Calculated properties

r2SCAN predicts that orthorhombic NiNbGe in Pnma has a formation energy of -0.5 eV/atom.

r²SCAN+U predicts that Sc2V2O7 in C2/m has a formation energy of -3.1 eV/atom.

r2SCAN predicts that monoclinic HgAg$_{4}$Ge$_{2}$S$_{7}$ in Cc has a formation energy of -0.3 eV/atom.

r²SCAN+U predicts that monoclinic Mo$_{3}$Cr$_{2}$LiO$_{12}$ in P2$_{1}$/c has a formation energy of -2.1 eV/atom.

r2SCAN predicts that tetragonal CoYC in P4$_{2}$/mmc has a formation energy of -0.4 eV/atom.

r2SCAN predicts that cubic W$_{7}$Hf in Im$\bar{3}$m has a formation energy of 0.0 eV/atom.

r2SCAN gives tetragonal AgSrSF in P4/nmm a formation energy of -2.3 eV/atom.

r2SCAN predicts that post-perovskite PtCaO$_{3}$ has a formation energy of -1.8 eV/atom.